Simulation summary

Task: estimate the DFT (PBEsol) result for TaNbC2 (R3m) (remark: without LO-TO splitting).
Answer: highest Γ-point phonon frequency 703 cm^-1

Task: estimate the MACE-MPA-0 (machine-learned potential) result for SrNiSi2 (R-3m) (remark: without LO-TO splitting).
Answer: highest Γ-point phonon frequency 320 cm^-1

Task: estimate the DFT (PBEsol) result for TiPd₅Cu₂ (I4/mmm) (remark: without LO-TO splitting).
Answer: highest Γ-point phonon frequency 232 cm^-1

Q: What does DFT (PBEsol) give for Sc₂RuBi (P4/mmm) (remark: without LO-TO splitting)?
A: The highest Γ-point phonon frequency is 291 cm^-1.

Task: estimate the MACE-MPA-0 (machine-learned potential) result for MgScPtAu (F4̄3m) (remark: without LO-TO splitting).
Answer: highest Γ-point phonon frequency 232 cm^-1

Task: estimate the PET-OMat-S (machine-learned potential) result for Ca3Mg2In3 (Immm) (remark: without LO-TO splitting).
Answer: highest Γ-point phonon frequency 229 cm^-1

Q: What does Stillinger-Weber (force field) give for HgZn₃SSe₃ (Cm) (remark: without LO-TO splitting)?
A: The highest Γ-point phonon frequency is 429 cm^-1.

Task: estimate the PET-OMat-S (machine-learned potential) result for IrPt₂Sn₄ (R3̄m) (remark: without LO-TO splitting).
Answer: highest Γ-point phonon frequency 168 cm^-1

Q: What does DFT (PBEsol) give for KTlCu₂Cl₄ (I222) (remark: without LO-TO splitting)?
A: The highest Γ-point phonon frequency is 388 cm^-1.

Task: estimate the MACE-MPA-0 (machine-learned potential) result for VSnS4 (Imma) (remark: without LO-TO splitting).
Answer: highest Γ-point phonon frequency 309 cm^-1

Task: estimate the MACE-MPA-0 (machine-learned potential) result for Fe₂PtAl₃ (P4/mmm) (remark: without LO-TO splitting).
Answer: highest Γ-point phonon frequency 336 cm^-1

Q: What does DFT (PBEsol) give for CrNbCN (R3m) (remark: without LO-TO splitting)?
A: The highest Γ-point phonon frequency is 678 cm^-1.